Calculated properties

TASK predicts that rhombohedral LiFeC$_{2}$O$_{6}$ in R$\bar{3}$ (remark: not the ground state) has a largest spin moment on one atom of 4.289 μB.

r2SCAN meta-GGA gives Mn substituting for W in hexagonal WO3 in P6/mmm (1 in 6) a largest spin moment on one atom of 2.324 μB.

DFT-LDA predicts that Cr2CuAgSbS6 in C2 has a largest spin moment on one atom of 2.599 μB and a hole mass (harmonic mean over directions) of 0.715 m_e.

HISS predicts that the monoclinic FeNb$_{2}$O$_{6}$ (001) surface in C2/m (t$_{film}$ = 11.9 Å) has a largest spin moment on one atom of 3.551 μB.